First-principles data

At the TASK level, oxygen vacancy near the a-Al2O3/a-InGaZn4O7 interface (2.1 Å into the amorphous Al2O3 from interface 2, at a site bonded to 3 Al) (remark: one site in one model; one charge is only metastable; a nearby site is lower; a lower state of another sort isn't counted; not converged with the cell's size; a lower structure may be missing; the same calculation in HSE06 missed its lab check) shows a +2/+1 trap level above the valence band edge of amorphous InGaZn4O7 of 3.09 eV and a +2/0 trap level above the valence band edge of amorphous InGaZn4O7 of 2.33 eV.